With harmonic transition-state theory on RPBE//rev-vdW-DF2, we obtain for *CCHCHCO + *O → *CCCHCO + *OH on Mo(110) a log10 of the forward rate constant in s⁻¹ (200 °C, per site at unit coverages) of -8.3, a log10 of the forward rate constant in s⁻¹ (300 °C, per site at unit coverages) of -4.6, a log10 of the forward rate constant in s⁻¹ (400 °C, per site at unit coverages) of -1.9 and a log10 of the backward rate constant in s⁻¹ (300 °C, per site at unit coverages) of 5.2.
Calculations on decomposition of adsorbed CNC(CH2)NC to adsorbed CH2CNC and adsorbed CN on Ru(0001) with 3.9 preadsorbed N atoms per nm² (periodic surface cell of 1.02 square nanometres) with harmonic transition-state theory on r2SCAN+rVV10//rev-vdW-DF2 (remark: the same calculation in rev-vdW-DF2 missed its lab check on clean surfaces' barriers; the layer rearranges into a higher form than its reference, and a lower one may exist; the search may have missed a lower arrangement of the layer) yield a log10 of the forward rate constant in s⁻¹ (200 °C) of 1.8, a log10 of the forward rate constant in s⁻¹ (300 °C) of 3.9, a log10 of the forward rate constant in s⁻¹ (400 °C) of 5.4 and a log10 of the backward rate constant in s⁻¹ (300 °C, per site at unit coverages) of 3.6.